Computed values

Compound	Space group	System	Functional	Remark	Result
TaMo3As4	P-6m2	+1% uniaxial strain along [0001]	PBE	-	volume 16.7 Å³/atom
Os	P63/mmc	under 5 GPa pressure	LAK	-	density of states within about 0.2 eV of the Fermi level 0.552 states/eV per atom; mean Fermi velocity 8.271 10⁵ m/s
TeMoO6	-	2D sheet, strained +4.5% along both in-plane axes	PBEsol	doubtful	electron affinity 7.41 eV
Ti3WSi4	Pmmm	-	RPBE	doubtful: it includes the strain energy of another functional's geometry	formation energy -0.32 eV/atom